Computed values

We ran DFT-r2SCAN on As incorporated on the Te sublattice (As_Te) (site 1 of 3) in magnesium telluride in No. 160 (substitution level 1/21) and found that its energy of substitution is 2.25 eV. We ran WC on Pb incorporated on the Li sublattice (Pb_Li) in VLi2F6 in No. 136 (substitution level 1/8) (remark: doubtful: it includes the strain energy of another functional's geometry) and found that its energy of substitution is 2.95 eV. We ran r²SCAN+D3(BJ) on Ti incorporated on the Ta sublattice (Ti_Ta) in TaBi3O7 in No. 20 (substitution level 1/4) (remark: doubtful: it includes the strain energy of another functional's geometry) and found that its energy of substitution is 1.49 eV. We ran PET-OMat-S (machine-learned potential) on Cl incorporated on the S sublattice (Cl_S) (next to 3 Mo) in Mo3NbS4Se4 in No. 25 (substitution level 1/16) (remark: doubtful: it includes the strain energy of another functional's geometry) and found that its energy of substitution is 0.40 eV. We ran DFT-PBEsol on C substituting for P in BaV2P2 in I4/mmm (1 in 10) and found that its energy of substitution is 1.91 eV. We ran DFT-r2SCAN on Ge substituting for Ga (5-fold site) in LaGa6 in P4/nbm (1 in 24) (remark: doubtful) and found that its energy of substitution is 0.19 eV. We ran AM05 on Te incorporated on the Al sublattice (Te_Al) in chalcopyrite copper aluminum diselenide in No. 122 (substitution level 1/8) (remark: doubtful: it includes the strain energy of another functional's geometry) and found that its energy of substitution is 3.36 eV. When W incorporated on the In sublattice (W_In) in indium nitride in No. 216 (substitution level 1/27) is calculated with DFT (LDA) (remark: doubtful: it includes the strain energy of another functional's geometry), the energy of substitution is 0.34 eV. When Gd incorporated on the Ti sublattice (Gd_Ti) in half-Heusler PtTiGe (substitution level 1/8) is calculated with DFT-PBEsol, the energy of substitution is 0.60 eV. When P substituting for S (site 3 of 3) in TiPtS3Se in P3m1 (1 in 12) is calculated with HSE06+D3(BJ), the energy of substitution is 2.08 eV. We ran DFT (LDA) on As incorporated on the N sublattice (As_N) (site 2 of 8) in AlGa2In5N8 in No. 156 (substitution level 1/24) (remark: doubtful: it includes the strain energy of another functional's geometry) and found that its energy of substitution is 2.57 eV. We ran DFT-r2SCAN on Hf substituting for Sn in NiAs-type PtSn in P63/mmc (1 in 16) and found that its energy of substitution is -0.99 eV. We ran DFT-PBEsol on Cd incorporated on the In sublattice (Cd_In) in HfCuInSe3 in No. 63 (substitution level 1/6) and found that its energy of substitution is 0.61 eV. When Se substituting for Te in W3MoS7Te in P3m1 (1 in 4) is calculated with PET-MAD-S 1.6+D3(BJ) (machine-learned potential), the energy of substitution is -1.22 eV. We ran DFT-r2SCAN on Cu incorporated on the Rh sublattice (Cu_Rh) (14-fold site) in Al4NiRh3 in No. 123 (substitution level 1/12) and found that its energy of substitution is 1.88 eV. When Ag incorporated on the Pt sublattice (Ag_Pt) in B20 AlPt (substitution level 1/16) is calculated with OFR2 (remark: doubtful: it includes the strain energy of another functional's geometry), the energy of substitution is 1.62 eV. When Nb substituting for Mg in Mg2VO4 in Fd-3m (1 in 8) is calculated with DFT-HSE06, the energy of substitution is 0.64 eV. We ran SevenNet-l3i5 (machine-learned potential) on Se incorporated on the P sublattice (Se_P) (site 4 of 6) in AlIn6P6As in No. 1 (substitution level 1/12) and found that its energy of substitution is -0.44 eV. When Sb incorporated on the Te sublattice (Sb_Te) in HgCd3Te4 in No. 121 (substitution level 1/16) is calculated with DFT (LDA) (remark: doubtful: it includes the strain energy of another functional's geometry), the energy of substitution is 1.34 eV. We ran N12 on In substituting for Ga (site 3 of 4) in Ga3PSb2 in R3 (1 in 24) (remark: doubtful: it includes the strain energy of another functional's geometry) and found that its energy of substitution is 0.55 eV. When Zr incorporated on the La sublattice (Zr_La) in Co2RhLa6 in No. 162 (substitution level 1/18) is calculated with DFT-HSE06, the energy of substitution is 0.79 eV. We ran DFT-r2SCAN on O incorporated on the N sublattice (O_N) (site 1 of 2) in Ta3CN2 in No. 187 (substitution level 1/16) and found that its energy of substitution is -1.65 eV. When Sb substituting for Ge (site 4 of 7) in Ge13C in I-4m2 (1 in 26) is calculated with PET-OMat-S (machine-learned potential), the energy of substitution is 0.71 eV. We ran DFT-r2SCAN on O substituting for N (next to 2 Ta, 3 Ti and 1 Zr) in ZrTi2TaN4 in P2/m (1 in 16) and found that its energy of substitution is -1.59 eV.